Computed values

Within DFT-PBEsol, the (100) face of Al5PAs4 (I-4) (4.5 Å film) is found to have a surface formation energy of 1.00 J/m^2.